First-principles data

Within RPBE//rev-vdW-DF2, Mo(CH2CHCH2)Cp adsorbed on Mo(110) (remark: the same calculation in rev-vdW-DF2 missed its lab check) is found to have a formation energy with Mo(s), CH4(g) and H2(g) as reference states of 8.80 eV.
CH2C(C)C(C)CH2O on Ru(0001) with 11.8 preadsorbed O atoms per nm² (supercell area of 1.02 nm²) was studied in RPBE//rev-vdW-DF2 (remark: the same calculation in rev-vdW-DF2 missed its lab check on clean surfaces), where its formation energy relative to CH4(g), H2O(g) and H2(g) equals 11.96 eV and its shift in adsorption energy vs. the clean surface (positive if weaker) equals 3.45 eV.
O interstitial in amorphous InGaZnO4 (cooling rate 270 K/ps) (at a site where it rests at charge 0 as a peroxide ion, with O bonded to In at 2.16 Å, In at 2.19 Å, Zn at 2.37 Å, and O bonded to Zn at 1.96 Å, Zn at 2.06 Å, Fermi level at the conduction band minimum, against ½O2) was studied in DD-PBE0 (remark: a learned potential made the glass; not checked against measurements, and a related check on crystals missed; one site in one model), where its formation energy in charge state 0 equals 0.74 eV and its formation energy in charge state -2 equals -1.87 eV.